Simulation summary

Within WC, tetragonal ScMnPt2 intermetallic (P4/mmm) ((001)-plane biaxial strain: -3.6%) (remark: doubtful) is found to have a MAE per atom (> 0 for easy axis) of 0.518 meV per atom.
Within LDA, tetragonal CrPd2PtNi4 intermetallic (P4/mmm) (remark: not the ground state; doubtful) is found to have a MAE per atom (> 0 for easy axis) of 0.087 meV per atom and a magnetocrystalline anisotropy energy density (positive for an easy axis) of 1.181 MJ/m³.
Within GGA-PBEsol, cubic MnCu3Te4 (manganese copper telluride) (P-43m) (remark: doubtful) is found to have a MAE per atom (> 0 for easy axis) of 0.000 meV per atom.
Within GGA-PBEsol, CrAu2 (I4/mmm) (remark: doubtful) is found to have a MAE per atom (> 0 for easy axis) of 0.093 meV per atom.